Simulation summary

Q: What does DFT-r2SCAN give for Al₃GaSb₃P (space group R3m)?
A: The density is 4.226 g/cm³, the mean distance to the nearest neighbour is 2.518 Å, the lattice constant a is 8.473 Å, the lattice constant c is 10.37 Å, the mean distance from Ga to its 4 nearest neighbours is 2.595 Å and the mean distance from Al to its 4 nearest neighbours is 2.597 Å.

Task: estimate the DFT-HSE06 result for LaCuO₂ (space group P6₃/mmc).
Answer: density 5.391 g/cm³, mean distance to the nearest neighbour 1.971 Å, lattice constant a 3.826 Å, lattice constant c 11.39 Å and mean distance from La to its 6 nearest neighbours 2.439 Å

Q: What does DFT-r2SCAN give for LaYInGe (space group Amm2)?
A: The density is 6.191 g/cm³, the mean distance to the nearest neighbour is 2.968 Å and the mean distance from In to its 2 nearest neighbours is 2.803 Å.

Q: What does DFT-r2SCAN give for LuMoN3 (space group Ama2)?
A: The density is 7.420 g/cm³, the mean distance to the nearest neighbour is 1.927 Å, the lattice constant a is 3.672 Å, the lattice constant b is 14.45 Å, the lattice constant c is 5.279 Å and the mean distance from the Lu site to its 6 nearest neighbours is 2.346 Å.

Q: What does DFT-r2SCAN give for Tl₂MgF₄ (space group I4/mmm)?
A: The density is 7.402 g/cm³, the mean distance to the nearest neighbour is 2.228 Å, the lattice constant a is 4.000 Å, the lattice constant c is 14.27 Å and the mean distance from the Mg site to its 6 nearest neighbours is 1.992 Å.
In the lab, Tl2MgF4 (I4/mmm) shows a = 4.007, c = 14.22 Å (K2NiF4 type).

Task: estimate the DFT-r2SCAN result for TlSrSCl (space group R3m).
Answer: density 4.781 g/cm³, mean distance to the nearest neighbour 2.979 Å, lattice constant a 4.294 Å, lattice constant c 23.46 Å and mean distance from the Tl site to its 6 nearest neighbours 3.404 Å

Task: estimate the DFT-r2SCAN result for Cu₄Zn₂Sn₂Se₇S (space group P1).
Answer: density 5.525 g/cm³, mean distance to the nearest neighbour 2.394 Å, lattice constant a 6.594 Å, lattice constant b 6.918 Å, lattice constant c 7.954 Å and mean distance from S to its 4 nearest neighbours 2.349 Å

Task: estimate the r2SCAN+D3(BJ) result for In₂Sb₂SeSTe₄ (space group Cm).
Answer: density 6.058 g/cm³, mean distance to the nearest neighbour 2.793 Å, lattice constant a 19.99 Å, lattice constant b 4.120 Å, lattice constant c 7.325 Å and β of the conventional cell 95.91 °